Calculated properties

Nb2 P4 Ta1 W1 in Pmm2 | GAM | density of states within about 0.4 eV of the Fermi energy: 0.335 states/eV per atom
NpPd2Ge2 in I4/mmm, (100) surface, 8.2 Å film | HISS (remark: doubtful: the result may have an error that comes from the set-up or the analysis) | largest local spin magnetic moment μ_spin: 3.890 μ_B
Bi1 Ir1 Sc1 in F-43m, (110)-oriented surface, thickness t = 6.8 Å | DFT-LDA | E_surf: 1.42 J m-2
F4 Ge1 Si3 Sr4 in Pm | GGA-PBEsol | calculated E_g: 0.41 eV
Ga1 Mg4 Sn1 in P4/mmm, (101)-oriented surface, thickness t = 15.2 Å | HSE06 hybrid DFT (remark: doubtful: it includes the strain energy of another functional's geometry) | E_surf: 0.58 J m-2
Y3GaO in Pm-3m | r²SCAN+SOC | density of states within about 0.4 eV of the Fermi energy: 0.581 states/eV per atom
Br3 Fr1 Mn1 in P6_3/mmc, neutral Br monovacancy (V_Br), supercell size: 30 atoms | r2SCAN meta-GGA (remark: not the ground state) | average outward breathing displacement of the defect's nearest neighbours: 0.327 Å | maximum host-atom displacement: 0.329 Å
Co2Ge, (100) film, about 7 Å thick, with Ir for the outermost Co | HSE06 hybrid DFT | net magnetic moment μ: 0.95 μB/atom
Ga4 Ir2 Sc3 in C2/m, (001)-oriented surface, thickness t = 13.9 Å | r2SCAN meta-GGA | E_vac − E_F: 4.19 eV
Ag2 Pd3 Sn1 in P2/m | r2SCAN meta-GGA | unit cell dimension a: 4.713 Å | lattice constant b: 6.001 Å | unit-cell edge length c: 7.131 Å | mass density: 10.95 g/cm³ | average nearest-neighbor distance: 2.754 Å | conventional-cell β: 100.5 °
Ti3Nb2Ru6Al in Pmm2, neutral Ti vacancy (next to 1 Al, 1 Nb, 8 Ru and 4 Ti), 24-atom cell, from the pure elements | DFT-LDA (remark: doubtful: it includes the strain energy of another functional's geometry) | formation energy: 3.86 eV
Co1 Ni2 Si5 W1 in P3m1 | MACE-MPA-0 (machine-learned potential) | average volume per atom: 13.6 Å^3/atom
Ge1 Nb1 Pd1 in P-62m, neutral Ge monovacancy (V_Ge) (next to 6 Nb and 3 Pd), supercell size: 27 atoms | r2SCAN meta-GGA | density of states within about 0.4 eV of the Fermi energy: 0.657 states/eV per atom
Al1 Mg5 Pd1 in P4/mmm, substitutional Sn on the Mg site (Sn_Mg) (14-fold site), substituted fraction x = 1/20 | BEEF-vdW | density of states within about 0.4 eV of the Fermi energy: 0.341 states/eV per atom
D022 VAl3, substitutional Fe on the vanadium site (Fe_V), substituted fraction x = 1/9 | r²SCAN+rVV10 | density of states within about 0.4 eV of the Fermi energy: 0.211 states/eV per atom | spin polarisation of the electronic states near the Fermi level: 11.96 % | M_tot per cell: 2.216 μ_B | largest local spin magnetic moment μ_spin: 2.316 μ_B
Ag1 Mg1 Sr6 in I4/mmm, (100)-oriented surface, thickness t = 14.3 Å | GGA-PBEsol | E_vac − E_F: 2.69 eV
As1 In5 Sb4 in Cm, neutral Sb monovacancy (V_Sb) (site 1 of 2), pure-element reservoirs, 30-atom supercell | HSE06 hybrid DFT (remark: doubtful: it includes the strain energy of another functional's geometry) | formation energy: 2.69 eV
As1 In3 Sb2 in C2/m, (100)-oriented surface, thickness t = 9.1 Å | r2SCAN meta-GGA | density of states within about 0.2 eV of the Fermi energy: 0.386 states/eV per atom
kermesite (Sb2OS2) | BLYP+D3 (remark: doubtful: it includes the strain energy of another functional's geometry) | enthalpy of formation: -0.60 eV atom⁻¹
Mo6 Ta1 Ti2 in C2/m, (010)-oriented surface, thickness t = 13.2 Å | optB88-vdW | E_vac − E_F: 4.40 eV
Al2 As1 Ga1 N2 in P3m1, neutral As monovacancy (V_As) (site 1 of 2), supercell size: 48 atoms | GGA-PBEsol | density of states within about 0.4 eV of the Fermi energy: 0.146 states/eV per atom
Ni4 Sc5 Zn1 in P4/mmm, (101)-oriented surface, thickness t = 12.4 Å | DFT-LDA | E_vac − E_F: 3.86 eV
S in P212121, neutral S vacancy (site 1 of 4), 32-atom cell | HLE16 | calculated widest band gap in the vicinity of the Fermi level: 2.295 eV | calculated HOMO-LUMO energy gap ΔE_HL: 2.295 eV [experiment: undoped S (Fddd): band gap 2.5 eV]
Fe2 Ni1 Te2, substitutional vanadium on the Fe site in a sheet, substituted fraction x = 1/8 | GGA-PBEsol | unit cell dimension a: 4.544 Å | lattice constant b: 5.960 Å | thickness between the outermost atoms: 3.873 Å | d_avg (doped site to nearest atom): 2.046 Å | ΔA_atom/A_atom: 0.243 %
N2 Rb1 V1 in Fd-3m, substitutional C on the N site (C_N), substituted fraction x = 1/16 | r²SCAN+D3(BJ)-ATM (remark: doubtful: the cell's symmetry or starting geometry may have kept it from a lower structure) | substitution energy: 3.44 eV
Co1 O4 V1 in C2/m | r2SCAN meta-GGA (remark: doubtful) | harmonic mean of the directional hole effective masses: 1.160 mₑ
H1 K1 O3 Se1 in P-1, (001)-oriented surface, thickness t = 11.7 Å | DFT-LDA | calculated E_g: 4.23 eV
SrPdCuGe2 in I-4m2, (100) surface, 8.6 Å film | BEEF-vdW | E_vac − E_F: 4.06 eV
Au1 Nb1 Rh1 in I4mm, (110)-oriented surface, thickness t = 9.5 Å | r2SCAN meta-GGA | density of states within about 0.2 eV of the Fermi energy: 0.530 states/eV per atom
Ge2 Mg1 O7 Sn1 in C2 | HSE06 hybrid DFT | enthalpy of formation: -1.91 eV atom⁻¹
rhombohedral LaAlO3 in R-3c, substitutional Ca on the La site (Ca_La), substituted fraction x = 1/8 | r²SCAN+D3(BJ) | substitution energy: 3.83 eV
Br12 Ge1 Hf2 Sn1 in C2/m | r²SCAN+rVV10 | excess enthalpy over a mechanical mixture of C2/m SnHfBr6 and C2/m GeHfBr6: 1.222 meV/atom